Task: estimate the PBEsol on HSE06 geometries result for the C–Y complex ($\mathrm{C_{O}}$–$\mathrm{Y_{Hf}}$) in monoclinic hafnium oxide (P2$_1$/c) (charge +2, spin 1/2, on the O site with 3 Hf at a mean 2.08 Å, about C1 symmetry, nucleus: O with 1 C at 1.41 Å and 3 Hf at 2.22 to 2.52 Å, 1.41 Å from the atom with the most spin).
Answer: isotropic ¹⁷O hyperfine coupling a -3.51 MHz, axial ¹⁷O hyperfine coupling b (A∥ = a + 2b) -14.0 MHz, quadrupole coupling eQVzz/h of ¹⁷O -7.13 MHz and net spin on the atom (in its Voronoi cell) 0.092 electrons

Q: What does DFT-HSE06 give for C on O's site next to C on O's site in α-Al2O3 (R-3c) (charge -1, spin 1/2, about C1 symmetry, nucleus: O with 4 Al at 1.87 to 1.93 Å, 2.81 Å from the atom with the most spin)?
A: The isotropic ¹⁷O hyperfine coupling a is -11.2 MHz, the axial ¹⁷O hyperfine coupling b (A∥ = a + 2b) is -2.55 MHz, the quadrupole coupling eQVzz/h of ¹⁷O is 2.22 MHz, the field-gradient asymmetry η is 0.89, the net spin on the atom (in its Voronoi cell) is 0.016 electrons and the net s spin on the atom (in its PAW sphere) is 0.001 electrons.

Q: What does DD-PBE0 on HSE06 geometries give for the N–Y complex ($\mathrm{N_{O}}$–$\mathrm{Y_{Zr}}$) in HZO (Pc) (polar orthorhombic phase, Hf and Zr in alternate (001) planes, charge +3, spin 1/2, on the O site with 1 Hf and 2 Zr at a mean 2.11 Å, about C1 symmetry, nucleus: O with 1 N at 1.33 Å, 2 Hf at 2.24 to 2.25 Å and 1 Zr at 2.69 Å, 1.33 Å from the atom with the most spin)?
A: The isotropic ¹⁷O hyperfine coupling a is -20.8 MHz, the axial ¹⁷O hyperfine coupling b (A∥ = a + 2b) is -39.1 MHz, the quadrupole coupling eQVzz/h of ¹⁷O is -11.5 MHz and the net spin on the atom (in its Voronoi cell) is 0.213 electrons.

Task: estimate the PBEsol on HSE06 geometries result for a Co-on-Zr substitution ($\mathrm{Co_{Zr}}$) in monoclinic zirconia (P2$_1$/c) (charge +2, spin 5/2, about C1 symmetry, nucleus: O with 1 Co at 1.73 Å and 2 Zr at 2.26 Å, 1.73 Å from the atom with the most spin) (remark: a lower, rearranged state exists; the ground state is unsure; another electronic state than HSE06's).
Answer: isotropic ¹⁷O hyperfine coupling a -5.13 MHz, axial ¹⁷O hyperfine coupling b (A∥ = a + 2b) -6.67 MHz, quadrupole coupling eQVzz/h of ¹⁷O -2.82 MHz and net spin on the atom (in its Voronoi cell) 0.434 electrons